DFT results

When the (100) surface of AgZnAsO4 (space group I-4) (12.4 Å film) is calculated with HISS+SOC, the theoretical bandgap energy is 3.65 eV.
When Ba4Sr3Ca2 (space group C2/m) is calculated with vdW-DF3-opt2, the theoretical bandgap energy is 0.00 eV.
We ran DD-RSH-CAM on Al1 Ga1 Mg1 O4 (space group Imma) and found that its theoretical bandgap energy is 7.66 eV.
We ran HISS on a thin film exposing the (11-20) face of Ag1 Cu1 Sr1 (t ≈ 11 Å, outermost Ag atoms replaced with Au) and found that its theoretical bandgap energy is 0.00 eV.
We ran HISS on the Au3 Sb2 Sn1(100) surface (space group I4/mmm) (4.0 Å slab) and found that its theoretical bandgap energy is 0.00 eV.
We ran DFT-HSE06 on the Co1 La2 Si1(11-20) surface (space group R3m) (8.1 Å slab) (remark: doubtful: the gap is so narrow that the bands may be crossed or inverted) and found that its theoretical bandgap energy is 0.02 eV.
We ran evGW@r2SCAN on Ga1 P1 Se2 Te2 (space group P1) and found that its theoretical bandgap energy is 1.91 eV.
When the Cu3 Ni2 Pt1(010) surface (space group Cm) (3.9 Å slab) is calculated with DFT-HSE06, the theoretical bandgap energy is 0.00 eV.
We ran DFT-HSE06 on As1 Bi1 Te3 (space group P2_1/m) and found that its theoretical bandgap energy is 0.81 eV.
We ran DFT-HSE06 on the Ga1 Ni1 Ta1(110) surface (space group I4mm) (12.1 Å slab) and found that its theoretical bandgap energy is 0.00 eV.
When hexagonal TbH3O3 is calculated with DFT-PBEsol, the theoretical bandgap energy is 0.00 eV.
We ran DFT-PBEsol on the Al1 Co2 Ni1 Pt2(110) surface (space group P4mm) (3.8 Å slab) and found that its theoretical bandgap energy is 0.00 eV.
We ran DFT-HSE06 on the ordered GaP0.5As0.5(010) surface (space group P2_1/m) (5.9 Å slab) and found that its theoretical bandgap energy is 0.60 eV. In the lab, bulk GaP0.5As0.5 (alloy, F-43m) shows a band gap of 2.05 eV.
When a (100) film of InGa3 (about 8 Å thick ({110} on the underlying tetragonal axes), with Sn for the outermost Ga) is calculated with DFT-r2SCAN, the theoretical bandgap energy is 0.00 eV.
We ran DFT-HSE06 on a thin film exposing the (110) face of Cu2 Ru1 Y8 (slab thickness of about 10 Å, indexed in the ordered cell, Y atoms nearest the surface replaced with Gd) and found that its theoretical bandgap energy is 0.00 eV.
We ran DFT-HSE06 on a (010) film of Ba5ZnIn2 (about 7 Å thick (on the ordered crystal's own axes), with Sr for the outermost Ba) and found that its theoretical bandgap energy is 0.00 eV.